amorphous phase of InGaZnO4 (3 K/ps quench), In atom (bonded to 6 O; 3.85 Å from the defect) at an O vacancy holding one H (charge +1; as H on metal; the missing O was bonded to 2 In and 1 Ga; nearest metals Ga at 1.9 Å, In at 2.0 Å, In at 2.4 Å, Ga at 3.3 Å and Zn at 3.4 Å) / DFT (r2SCAN) (remark: not checked against measurements; a learned potential made the glass; without the cell's charged background, about 0.2 eV higher per unit of positive charge; with the core hole its sign may differ) / initial-state indium 1s core-electron binding energy minus its mean value in the film without defects: 0.31 eV / initial-state In 1s core-level binding energy shift relative to the same atom in the defect-free structure: 0.06 eV